First-principles data

tetragonal KI4 [P4/mcc] by PBE => net magnetic moment μ 0.00 Bohr magnetons per atom
hexagonal ThAu3 [P63/mmc] by r2SCAN => net magnetic moment μ 0.00 Bohr magnetons per atom
Cs2LaAcO4 [P-3m1] by r2SCAN => net magnetic moment μ 0.00 Bohr magnetons per atom
orthorhombic RbCdAs3O6 [Ama2] by r2SCAN => net magnetic moment μ 0.00 Bohr magnetons per atom
tetragonal LiCa3NbN4 [I41/a] by r2SCAN => net magnetic moment μ 0.00 Bohr magnetons per atom
monoclinic NaAsF6 [Cm] by r2SCAN => net magnetic moment μ 0.00 Bohr magnetons per atom
hexagonal NaZnP [P63/mmc] by HSE06 => net magnetic moment μ 0.00 Bohr magnetons per atom
Ni3In2S2 [R-3m] by r2SCAN => net magnetic moment μ 0.00 Bohr magnetons per atom
Sr2AuAs [Fm-3m] by r2SCAN+rVV10 => net magnetic moment μ 0.00 Bohr magnetons per atom
cubic MgRhAs [F-43m] by r2SCAN => net magnetic moment μ 0.00 Bohr magnetons per atom
trigonal AcAl2Si2 [P-3m1] by PBEsol => net magnetic moment μ 0.00 Bohr magnetons per atom
tetragonal LiPaN2 [I41/amd] by optB86b-vdW => net magnetic moment μ 0.00 Bohr magnetons per atom
rhombohedral MgAl2Te2Se2 [R-3m] by r2SCAN+rVV10 => net magnetic moment μ 0.00 Bohr magnetons per atom
rhombohedral GaGeTe [R-3m] by rev-vdW-DF2 => net magnetic moment μ 0.00 Bohr magnetons per atom
CdZnOF2 [R3m] by rev-vdW-DF2 => net magnetic moment μ 0.00 Bohr magnetons per atom
ScI3 [P63/mmc] by r2SCAN+rVV10 => net magnetic moment μ 0.00 Bohr magnetons per atom
orthorhombic MoTcRh2 [Pmm2] by r2SCAN => net magnetic moment μ 0.00 Bohr magnetons per atom
orthorhombic BaZnOS [Cmcm] by r2SCAN+rVV10 => net magnetic moment μ 0.00 Bohr magnetons per atom
NaAlH4 [I-4] by PBEsol => net magnetic moment μ 0.00 Bohr magnetons per atom
ThCoSi2 [Cmcm] by r2SCAN => net magnetic moment μ 0.00 Bohr magnetons per atom
orthorhombic CaI2·H2O [Imm2] by r2SCAN => net magnetic moment μ 0.00 Bohr magnetons per atom
cubic Rb2NaSbCl6 [Fm-3m] by r2SCAN+rVV10 => net magnetic moment μ 0.00 Bohr magnetons per atom
LiBeSnF5 [C2/m] by r2SCAN+rVV10 => net magnetic moment μ 0.00 Bohr magnetons per atom
tetragonal InSbO4 [I41md] by r2SCAN+rVV10 => net magnetic moment μ 0.00 Bohr magnetons per atom